Computed values

## SrCu2Sn2 [C2/m]
r2SCAN results
colour CIELAB (L*): 75
colour CIELAB (a*): 0.00
colour CIELAB (b*): 1
colour CIELAB (C*): 1